Simulation summary

formula	system	theory	remark	result
slab of Si(110) whose top-layer atoms are each capped with one H	etch step (*Si)(*SiH)SiCl2 + HCl(g) → (*Si)SiCl3 + *SiH2 (HCl breaking the Si-Si chain bond; once the site has reacted with 1 HCl), in-plane cell area of 1.25 nm²	RPBE//r²SCAN+rVV10	not checked against measurements	adsorption energy before reaction (negative if bound) 0.02 eV; reaction energy (from the separated reactants to the product) 1.02 eV
cubic rocksalt (B1) Al0.83Sc0.17N with 16.7% yttrium substitution on the cation sublattice	no applied stress, one SQS realization with cell contents Al32Sc8Y8N48	r²SCAN+rVV10	-	effective coordination number of Al 5.5; mean bond length of Al 2.067 Å; effective coordination number of Sc 5.8; mean bond length of Sc 2.192 Å; effective coordination number of Y 5.8; mean bond length of Y 2.287 Å